[r2SCAN+rVV10] MgGaAsTe in No. 29: compression modulus = 52 GPa